Computed values

At the PBEsol level, Y2PtSi(010) [Amm2, orthorhombic] (slab thickness = 9.9 Å) shows an electron work function of 3.63 eV. According to vdW-DF-C09, a (101) slab of RuIrCu (slab thickness of about 10 Å) has an electron work function of 4.70 eV. According to r²SCAN, a (101) slab of Sc5Pd4Al (parent-cubic {510} orientation, thickness of about 10 Å, with replacement of the outermost palladium by gold) has an electron work function of 3.73 eV. According to r2SCAN+SOC, V3Mo3Sb2(10-10) [R32, rhombohedral] (slab thickness = 10.1 Å) has an electron work function of 4.13 eV. According to r²SCAN, CrAl(110) [Imma, orthorhombic] (slab thickness = 6.1 Å) (remark: doubtful) has an electron work function of 4.38 eV. According to HSE06, L1₂-ordered Pd3Ag(311) (slab thickness = 10.6 Å) has an electron work function of 4.74 eV. At the GAM level, FePd5Cu6(001) [Immm, orthorhombic] (slab thickness = 11.5 Å) shows an electron work function of 4.66 eV. According to HISS, Ag5Se(10-10) [P-62m, hexagonal] (slab thickness = 8.7 Å) has an electron work function of 4.03 eV. According to r²SCAN, ScZr2Co(110) [Pnma, orthorhombic] (slab thickness = 7.6 Å) has an electron work function of 3.80 eV. According to r²SCAN, the Sb_Sn defect in a sheet of ordered Sn0.5Ge0.5Se2 (1 out of 4) has an electron work function of 5.57 eV. According to PBEsol, CoPdCuSn(11-20) [P3m1, trigonal] (slab thickness = 3.9 Å) has an electron work function of 4.44 eV. At the WC level, W2Co3Ni3(10-10) [R32, rhombohedral] (slab thickness = 5.8 Å) (remark: doubtful) shows an electron work function of 4.33 eV. At the HSE06 level, Y3Fe4Ga4(001) [I-43m, cubic] (slab thickness = 10.9 Å) (remark: doubtful) shows an electron work function of 4.56 eV. At the LDA level, IrCo(11-20) [P-6m2, hexagonal] (slab thickness = 5.3 Å) shows an electron work function of 5.27 eV. According to r²SCAN, Mo2Ru5(11-20) [R-3m, rhombohedral] (slab thickness = 5.4 Å) has an electron work function of 4.40 eV. At the PBEsol level, Ir7Rh3(100) [C2/m, monoclinic] (slab thickness = 13.5 Å) shows an electron work function of 4.96 eV. According to LDA, the (101) surface of TaPd [P4/mmm] (11.5 Å film) has an electron work function of 5.03 eV. According to PBEsol, ordered W0.5Mo0.5C(100) [Imm2, orthorhombic] (slab thickness = 4.3 Å) has an electron work function of 4.46 eV. According to HSE06, Ir3Ni(100) [I4/mmm, tetragonal] (slab thickness = 9.4 Å) has an electron work function of 5.55 eV. At the r2SCAN+rVV10 level, Bi substituting for Sn in a sheet of SnTeS4 (1 in 12) shows an electron work function of 6.24 eV. At the optB88-vdW level, a (100) slab of PdAu4Ag3 (~10 Å slab cut parallel to {110} of the tetragonal parent structure, with Li occupying the outermost Ag sites) shows an electron work function of 4.62 eV. According to HSE06, a (010) slab of TiRh2 (slab thickness of about 8 Å) has an electron work function of 4.25 eV. At the r²SCAN level, Fe3Co(100) [P4/nmm, tetragonal] (slab thickness = 4.2 Å) shows an electron work function of 3.70 eV. At the HSE06 level, CaBi(110) [P4/mmm, tetragonal] (slab thickness = 5.2 Å) shows an electron work function of 3.87 eV.